Computed values

| compound | space group | system | functional | result | experimental value |
|---|---|---|---|---|---|
| FeSb3(PO4)6 | R3 | 121Sb Mössbauer spectrum | r2SCAN | average isomer shift relative to InSb 9.80 mm/s | - |
| Na2Mn2GeS6 | C2/m | - | r2SCAN | atomic volume 20.1 Å³ per atom | - |
| TaNb2MoCo2 | Fmm2 | - | r2SCAN | Im ε_inter at ħω = 0.5 eV 115; Im ε_inter at ħω = 0.75 eV 68; Im ε_inter at ħω = 1 eV 53; Im ε_inter at ħω = 1.25 eV 45; Im ε_inter at ħω = 1.5 eV 43; Im ε_inter at ħω = 2 eV 35 | - |
| Zr3Ge2 | P4/mbm | - | r2SCAN | mean imaginary part of the interband dielectric function from 800 to 2500 nm 29 | - |
| WCrRhIr | Pmmm | - | r2SCAN | real part of the dielectric function at 633 nm 1.1; optical dielectric constant (imaginary part, 633 nm) 41 | - |
| Zr3RhIr2Ga3 | P-62m | Ir-193 Mossbauer data | r2SCAN | δIS (Ir, rel. to Ir metal) 1.57 mm/s | - |
| RbAuBr4 | P2_1/c | - | r²SCAN+rVV10 | shear modulus 6.4 GPa; Young's modulus 16.7 GPa; ν 0.31; density 5.11 g/cm³; B 14.3 GPa; Ranganathan–Ostoja-Starzewski anisotropy index 0.81 | RbAuBr4 (phase not stated): density = 4.92 g/cm³ (pycnometry) |
| Cs2RbSmF6 | P21/c | - | r2SCAN | hole effective mass along [010] 13 mₑ; hole mass along the a-axis 14 mₑ; out-of-plane hole effective mass (⊥ ab) 18 mₑ | - |